Calculated properties

La$_3$PtGa$_5$ in P$\bar{6}$2m, #189; DFT-r2SCAN; mean density of states in a window of roughly ±0.2 eV centred on E$_F$ 0.397 states/eV per atom
ordered Si$_{2.5}$Ge$_{1.5}$C in Cm, #8; GFN1-xTB (tight binding); mean density of states in a window of roughly ±0.2 eV centred on E$_F$ 0.064 states/eV per atom
beta′-TaRu, +1.5% axial strain in the [001] direction; WC; mean density of states in a window of roughly ±0.2 eV centred on E$_F$ 1.016 states/eV per atom; ⟨v$_F$⟩ 4.904 10⁵ m/s
TaW$_3$Cu$_2$ in Cmmm, #65; DFT-HSE06; mean density of states in a window of roughly ±0.2 eV centred on E$_F$ 0.549 states/eV per atom; arithmetic mean of the Voigt and Reuss shear moduli 77.20 GPa; polycrystalline Young's modulus (Hill) 207.4 GPa; Poisson's ratio from the Hill-averaged bulk and shear moduli 0.343; polycrystalline longitudinal sound velocity 4.523 km s⁻¹; speed of sound (shear waves, polycrystal) 2.209 km s⁻¹